compound  symmetry  method  result
Cs2Pr2NpSe6  C2/m  r2SCAN+rVV10  largest spin moment within a sphere without 4f moments 3.06 μB
Nd3BeCrS7  P63  r2SCAN meta-GGA  largest spin moment within a sphere without 4f moments 2.66 μB; mean spin splitting in the top 1 eV of filled states 0.014 eV; mean spin splitting in the bottom 1 eV of empty states 0.016 eV; best other order less best altermagnet 0.1 meV per magnetic atom
MnNdGeH  P4/nmm  r2SCAN meta-GGA  largest spin moment within a sphere without 4f moments 3.73 μB
CoErC  P4_2/mmc  r2SCAN meta-GGA  largest spin moment within a sphere without 4f moments 1.31 μB; best other order less best altermagnet -136 meV per magnetic atom
GaCoDy  Pnma  r2SCAN meta-GGA  largest spin moment within a sphere without 4f moments 1.42 μB; mean spin splitting in the top 1 eV of filled states 0.044 eV; mean spin splitting in the bottom 1 eV of empty states 0.062 eV; largest spin polarisation of a current 16 %; best other order less best altermagnet 19 meV per magnetic atom
MnPrGe  P4/nmm  r2SCAN meta-GGA  largest spin moment within a sphere without 4f moments 3.92 μB
Mn12Dy  I-4m2  r2SCAN meta-GGA  largest spin moment within a sphere without 4f moments 3.78 μB; best other order less best altermagnet -20 meV per magnetic atom
GaCu2SmSr2O7  Ima2  r2SCAN+U  largest spin moment within a sphere without 4f moments 0.60 μB; mean spin splitting in the top 1 eV of filled states 0.006 eV; mean spin splitting in the bottom 1 eV of empty states 0.001 eV; best other order less best altermagnet 0.0 meV per magnetic atom
MnErGe  Pnma  r2SCAN meta-GGA  largest spin moment within a sphere without 4f moments 3.74 μB; best other order less best altermagnet -13 meV per magnetic atom
NdFe4B4  P42/n  r2SCAN meta-GGA  largest spin moment within a sphere without 4f moments 1.82 μB; best other order less best altermagnet -81 meV per magnetic atom
FeTbGe2  P2_1/m  r2SCAN meta-GGA  largest spin moment within a sphere without 4f moments 1.79 μB
Ga8FeDy2  P4/mmm  r2SCAN meta-GGA  largest spin moment within a sphere without 4f moments 2.03 μB